Computed values

When neutral Pt on the Zr site (Pt_Zr) in ZrPt₆Cu intermetallic (P4/mmm, tetragonal) (32-atom simulation cell, with respect to the elemental phases) is calculated with PET-MAD-S 1.6 (machine-learned potential), the E_f is 4.89 eV.
We ran rVV10 on a Li substitutional on Pd (Li_Pd) in TiPd₂ intermetallic (I4/mmm, tetragonal) (1 out of 18) and found that its electronic density of states near the Fermi level (within about 0.4 eV) is 0.647 states/eV per atom.
We ran HISS on a (11-20) slab of lanthanum cobalt silicide (La₂CoSi) (R3m, rhombohedral) (thickness t = 6.1 Å) and found that its calculated electronic band gap is 0.00 eV.
We ran SG4 on neutral Y on the Ga site (Y_Ga) in MgY₂Ga₂ intermetallic (P4/mbm, tetragonal) (30-atom simulation cell, with respect to the elemental phases) (remark: doubtful: it includes the strain energy of another functional's geometry) and found that its E_f is 2.26 eV.
When manganese aluminum arsenide (Mn₈Al₇As) (Fd-3m, cubic) (long dopant–dopant distance) is calculated with HSE06, the electronic density of states near the Fermi level (within about 0.4 eV) is 0.384 states/eV per atom, the spin polarization P close to the Fermi level is -50.27 %, the total magnetic moment per cell is 57.66 μ_B and the largest on-site spin moment is 3.858 μ_B.
We ran HSE06+D3(BJ) on a sheet of ScSbSe2Te (Cm) (1 layer) and found that its calculated electronic band gap is 1.07 eV.
When thortveitite-type Sc₂Si₂O₇ is calculated with GW (G₀W₀@PBE), the calculated electronic band gap is 7.32 eV.
We ran PBEsol on a (10-10) slab of Mg₆PtAg₂ intermetallic (P-3m1, trigonal) (thickness t = 8.1 Å) (remark: doubtful: the cells may differ in a second way, such as a distortion that only some of them made, so their differences needn't come from the stated change) and found that its specific surface energy is 0.93 J m-2.
When a W substitutional on Y (W_Y) in yttrium boride (YB₆) (Pm-3m, cubic) (1 out of 4) is calculated with SevenNet-l3i5 (machine-learned potential), the substitution energy E_sub is 6.42 eV.
When a (110) slab of NiCu₃ intermetallic (P4/mmm, tetragonal) (thickness t = 8.8 Å) is calculated with r2SCAN, the electronic density of states near the Fermi level (within about 0.2 eV) is 0.608 states/eV per atom.
When BaSrLi₂Bi₂Te₆ (Pm, monoclinic) is calculated with r2SCAN, the atomic volume is 34.2 Å3/atom.
We ran SevenNet-l3i5 (machine-learned potential) on V₄AuSiC₂ (P-6m2, hexagonal) and found that its C44 is 60.71 GPa, its isotropic Poisson ratio (VRH) is 0.353, its polycrystalline longitudinal sound velocity is 5.966 km s⁻¹, its v_t (polycrystal) is 2.843 km s⁻¹ and its elastic Debye temperature θ_D is 416.2 K.
We ran TM on MgYSn₂ intermetallic (I-42m, tetragonal) and found that its electronic density of states near the Fermi level (within about 0.4 eV) is 0.289 states/eV per atom.
When Au₆Ag₂In intermetallic (C2/m, monoclinic) is calculated with r2SCAN, the formation energy per atom is -0.09 eV per atom.
When Lu substituting for U in UNi4Zn (F-43m) (1 in 4) is calculated with HSE06, the substitution energy E_sub is -1.11 eV.
We ran r2SCAN on a Pd substitutional on Ag (Pd_Ag) (13-fold site) in Ca₂ScAg₃ intermetallic (P4/mmm, tetragonal) (8.33% Pd substitution) and found that its electronic density of states near the Fermi level (within about 0.4 eV) is 0.667 states/eV per atom.